| Crystal | Case | Method | Shortest bond length from Cu to the ligand's alcohol OH [Å] | Longest bond length from Cu to the ligand's alcohol OH [Å] | Bond length from Cu to water [Å] |
|---|---|---|---|---|---|
| [Cu(C4H4O6)(H2O)2]- (solvent: water) | roughly seesaw, singlet, ligand bound by 2 alcohol OH, protonated at coordinated alcohol O ×2; ligand, in any protonation state: L-tartrate | B3LYP-D4/C-PCM with no outer waters | 2.404 | 2.540 | 1.968 |